r2SCAN+rVV10 with HSE06 band edges run on zinc-blende InAs (No. 216), Ta interstitial (Ta(i)), Δμi = 0 for all elements, relative to the elemental phases (remark: a lower state may be missing; an unsure finite-size correction; not checked against measurements) finished: formation energy for EF in the middle of the band gap = 2.78 eV, stable charge state q at midgap EF = 4 e
r2SCAN with HSE06 band edges run on HfSiO4 (No. 141), substitutional Al on the Hf site (Al(Hf)), Δμi = 0 for all elements, relative to the elemental phases (remark: not checked against measurements) finished: formation energy for EF in the middle of the band gap = 4.08 eV, stable charge state q at midgap EF = -1 e